At the DFT-r2SCAN level, Cu1 F11 Na1 Zr2 in P-1 shows a magnetisation of 0.056 T.
At the r²SCAN+rVV10 level, As1 Ba1 Pd1 in P-6m2 shows an absorption of a small sphere in water (400 to 700 nm) of 29 μm²/μm³ and an absorption of a small sphere in water (700 to 1350 nm) of 8.7 μm²/μm³.
According to DFT-r2SCAN, strontium tetrafluoroborate in C2/m has an electron mass (normal to the bc plane) of 0.62 m_e, an electron mass (along b) of 0.66 m_e and an electron mass (along c) of 0.70 m_e.
According to DFT-r2SCAN, Cu4 Ga1 Sn3 Sr2 in P-4m2 has an electrons per atom (filled shells, Sn 5s) of 1.6, a band centre from the Fermi level (filled shells, Sn 5s) of -7.46 eV, an electrons per atom (filled shells, Sn 5p) of 3.4 and a band centre from the Fermi level (filled shells, Sn 5p) of -2.53 eV.
At the r²SCAN+rVV10 level, Bi5 La6 Se1 in C2/m shows a states at Fermi level with spin-orbit coupling of 0.25 per eV per atom.
At the DFT-r2SCAN level, Ba2 Cu1 Na1 O4 in P4/mmm shows an electron mass (in the ab plane) of 0.71 m_e and an electron mass (along c) of 36 m_e.
According to DFT-r2SCAN, Y12Ni5Sn in Immm has a field gradient Vzz (Sn) of 4.62 ×10²¹ V/m² and a field gradient's asymmetry (Sn) of 0.41.
According to r²SCAN+rVV10, As1 Ge1 In1 S1 in P3m1 has a formation energy of -0.34 eV per atom.